Simulation summary

Formula	System	Functional	Remark	Result
hydroxylated bixbyite In2O3(111) with 3.4 bridging OH/nm²	reaction O-H* + Hf(NEtMe)4 → O-Hf(NEtMe)3* + HNEtMe (first ligand exchange), in-plane supercell area 1.78 nm²	rev-vdW-DF2//r²SCAN+rVV10	r2SCAN+rVV10 missed its lab check on barriers; a barrierless path may exist	activation barrier (from the adsorbed state) 0.07 eV; transition-state energy (relative to the separated reactants) -1.46 eV; reverse barrier (from the adsorbed products) 0.25 eV; overall barrier (largest rise from any state to a later one, desorption included) 1.03 eV
substitutional As at the Al site 2.1 Å below the Al/Ni-terminated NiAl(110) surface	-	RPBE on rescaled rev-vdW-DF2 geometries	the same calculation in rev-vdW-DF2 missed its lab check on pure metals	substitution energy (As taken from gaseous AsH3 minus 3/2 H2, Al returned to solid Al) 1.10 eV; segregation energy (from the like site 4.2 Å deep, negative if this site is favored) -0.24 eV
gaseous SnO(OH)⁺	singlet, rearranged, cation of: hydroxooxotin	ωB97X-D3(BJ)	-	Hirshfeld charge on the Sn atom 1.03 e
wurtzite-type AlN with magnesium substituted on 16.7% and silicon on 16.7% of the cation sites	(0001) epitaxial film, -2% biaxial strain, alloy modeled by one Al32Mg8Si8N48 SQS	r²SCAN+rVV10	-	effective coordination number of N 3.7; mean bond length of N 1.853 Å
amorphous Al2O3 capacitor with TiN(001) electrodes and 5.2 excess O atoms per nm²	O atom (bonded to 3 Al at 1.91 to 2.00 Å and 1 Ti at 2.04 Å; 2.0 Å into the amorphous Al2O3 from the electrode's outer plane) in a stack	r²SCAN ΔSCF	atoms' shifts narrowly missed their lab check; one small model of the interface; the stack has a lower, rebuilt form; the shift's zero is unsure by a few tenths of an eV	core-level O 1s binding-energy shift (relative to the mean line 3 to 5.5 Å from the metal in the amorphous Al2O3) 0.04 eV
a-InGaZnO4	In atom (bonded to 5 O; 3.51 Å from the defect) at interstitial H (charge -1; as H on metal; nearest metals Ga at 1.6 Å, Zn at 1.7 Å, In at 2.9 Å, Zn at 3.0 Å and Zn at 3.5 Å)	r2SCAN	such values missed their lab check, which had only other elements; a learned potential made the glass; usually not the lowest form at this charge; includes a lasting rearrangement of the glass	quadrupole coupling C_Q of ¹¹⁵In 321 MHz; field-gradient asymmetry η 0.39
amorphous In-Zn oxide (In:Zn = 2:1)	O atom (bonded to 2 In and 2 Zn; 2.66 Å from the defect) at interstitial H (charge -1; as H on metal; nearest metals Zn at 1.6 Å, Zn at 1.7 Å, In at 3.0 Å, Zn at 3.3 Å and In at 3.4 Å)	HSE06 on r²SCAN geometries	such values missed their lab check; a learned potential made the glass; usually not the lowest form at this charge; the sign means little, as η is near 1	quadrupole coupling C_Q of ¹⁷O 3.15 MHz
the gas-phase reaction RhCp(C2H4)2 + H2 → RhH(C2H4)2 + CpH	-	transition-state theory on CCSD(T)//PBE0-D3(BJ)	not checked against measurements; the saddle lies below the separated products; oxidative addition wasn't searched	log10 of the rate per molecule in s⁻¹ under 100 Pa of the co-reactant (200 °C) -15.7; log10 of the rate per molecule in s⁻¹ under 100 Pa of the co-reactant (300 °C) -12.3; log10 of the rate per molecule in s⁻¹ under 100 Pa of the co-reactant (400 °C) -9.9